DFT results

With AM05, we obtain for TaCrAlC(10-10) surface (#186) (slab thickness = 10.3 Å) (remark: doubtful: it includes the strain energy of another functional's geometry) a surface energy γ of 3.33 J/m2.
Calculations on the (11-20) surface of CaScB4 (P6/mmm) (6.3 Å film) with DFT-HSE06 (remark: doubtful: it includes the strain energy of another functional's geometry) yield a surface energy γ of 2.20 J/m2.
Calculations on the (101) surface of LaPdBi2 (P4/nmm) (8.4 Å film) with SCAN+rVV10 (remark: doubtful: it includes the strain energy of another functional's geometry) yield a surface energy γ of 0.86 J/m2.
Calculations on SrCu2AsSb(100) surface (#129) (slab thickness = 8.8 Å) with DFT-PBEsol yield a surface energy γ of 0.76 J/m2.